First-principles data

We ran ωB97M(2)//PBE0-D3(BJ) on the gas-phase reaction AlMe2(OEt) → AlHMe2 + MeCHO (remark: not checked against measurements; the saddle lies below the separated products) and found that its one-step activation enthalpy at 298 K is 156.6 kJ mol⁻¹. When the gas-phase reaction NiCl2 + SiH4 → NiHCl + SiH3Cl is calculated with r²SCAN-D4//PBE0-D3(BJ) (remark: not checked against measurements; the saddle lies below the separated products; oxidative addition wasn't searched), the enthalpy of activation at 298 K (one step, relative to separated reactants) is 45.3 kJ mol⁻¹. When the gas-phase reaction SeH(OEt) → SeH(OH) + C2H4 is calculated with r²SCAN-D4//PBE0-D3(BJ) (remark: not checked against measurements), the one-step activation enthalpy at 298 K is 214.4 kJ mol⁻¹. We ran CCSD(T)//PBE0-D3(BJ) on the gas-phase reaction Te(iPr)2 + H2O → Te(iPr)(OH) + C3H8 (remark: not checked against measurements; the barrier from the reactants' complex may be much higher) and found that its enthalpy of activation at 298 K (one step, relative to separated reactants) is 251.8 kJ mol⁻¹. We ran ωB97M-V//PBE0-D3(BJ) on the gas-phase reaction BMe2(NiPr2) → BHMe2 + iPrN=CMe2 (remark: not checked against measurements) and found that its one-step activation enthalpy at 298 K is 203.6 kJ mol⁻¹, its activation Gibbs energy ΔG‡ at 298 K and 1 bar for a single step is 204 kJ mol⁻¹, its activation Gibbs energy ΔG‡ at 500 K and 1 bar for a single step is 202 kJ mol⁻¹ and its activation Gibbs energy ΔG‡ at 700 K and 1 bar for a single step is 201 kJ mol⁻¹. We ran optB88-vdW//PBE0-D3(BJ) on the gas-phase reaction CH3NHCN → CH2NCN + H2 (remark: the same calculation in ωB97M-V missed its lab check on main-group barriers) and found that its ΔH‡(298 K), single step is 365.6 kJ mol⁻¹. We ran ωB97M-V//PBE0-D3(BJ) on the gas-phase reaction ScH3 + H2O → ScH2(OH) + H2 (remark: not checked against measurements; the reactants first form a complex; the barrier from the reactants' complex may be much higher) and found that its enthalpy of activation at 298 K (one step, relative to separated reactants) is -102.1 kJ mol⁻¹, its Δ‡G (one step, 298 K, 1 bar, from separated reactants) is -63 kJ mol⁻¹, its Δ‡G (one step, 500 K, 1 bar, from separated reactants) is -36 kJ mol⁻¹ and its Δ‡G (one step, 700 K, 1 bar, from separated reactants) is -10 kJ mol⁻¹. We ran ωB97M-V//PBE0-D3(BJ) on the gas-phase reaction Se(OtBu)2 → Se(OH)(OtBu) + Me2C=CH2 (remark: not checked against measurements) and found that its one-step activation enthalpy at 298 K is 224.0 kJ mol⁻¹, its activation Gibbs energy ΔG‡ at 298 K and 1 bar for a single step is 217 kJ mol⁻¹, its activation Gibbs energy ΔG‡ at 500 K and 1 bar for a single step is 214 kJ mol⁻¹ and its activation Gibbs energy ΔG‡ at 700 K and 1 bar for a single step is 210 kJ mol⁻¹. We ran PBE0-D3(BJ) on the gas-phase reaction Mg(OiPr)2 → Mg(OH)(OiPr) + propene (remark: not checked against measurements) and found that its one-step activation enthalpy at 298 K is 252.8 kJ mol⁻¹ and its entropy change from reactants to transition state at 298 K and 1 bar, one step is 0 J/(mol K). When gas-phase abstraction from TiF4 by SiCl3 to form TiF3 and SiCl3F is calculated with PW6B95-D3(BJ)//ωB97X-D3(BJ) (remark: the same calculation in ωB97M-V missed its lab check on activation energies), the activation enthalpy at 298 K relative to the separated reactants on the doublet surface is 28.5 kJ mol⁻¹. We ran PBE0-D3(BJ) on the gas-phase reaction SiH3(NsBu2) + HF → SiH3F + HNsBu2 (remark: not checked against measurements; the barrier from the reactants' complex may be much higher) and found that its enthalpy of activation at 298 K (one step, relative to separated reactants) is 2.5 kJ mol⁻¹ and its ΔS^‡ of the elementary step at 298 K and 1 bar, vs. separated reactants is -167 J/(mol K). When the gas-phase reaction IrF6 + NH3 → IrF5(NH2) + HF is calculated with r²SCAN-D4//PBE0-D3(BJ) (remark: not checked against measurements; the barrier from the reactants' complex may be much higher), the enthalpy of activation at 298 K (one step, relative to separated reactants) is 122.4 kJ mol⁻¹. When the gas-phase abstraction Ir(EtCp)(cod) + H → Ir(cyclo[C(CH2CH2)CHCHCHCH])(cod) + H2 (cod: 1,5-cyclooctadiene) is calculated with ωB97M-V//ωB97X-D3(BJ) (remark: this method missed its lab check on activation energies), the activation enthalpy at 298 K relative to the separated reactants on the doublet surface is 36.9 kJ mol⁻¹. When the gas-phase abstraction Ru(EtCp)2 + H → Ru(cyclo[C(CH2CH2)CHCHCHCH])(EtCp) + H2 is calculated with r²SCAN-D4//ωB97X-D3(BJ) (remark: the same calculation in ωB97M-V missed its lab check on activation energies), the activation enthalpy at 298 K relative to the separated reactants on the doublet surface is 7.6 kJ mol⁻¹. When the gas-phase reaction HfCl3(NHiPr) → HfCl3(NH2) + propene is calculated with PBE0-D3(BJ) (remark: not checked against measurements), the one-step activation enthalpy at 298 K is 285.5 kJ mol⁻¹ and the entropy change from reactants to transition state at 298 K and 1 bar, one step is 16 J/(mol K). When the gas-phase abstraction WCl5 + CH3 → WCl4 + CH3Cl is calculated with PW6B95-D3(BJ)//ωB97X-D3(BJ) (remark: the same calculation in ωB97M-V missed its lab check on activation energies; strong spin-orbit coupling is left out), the Δ‡H at 298 K (triplet PES, referenced to separated reactants) is -3.0 kJ mol⁻¹.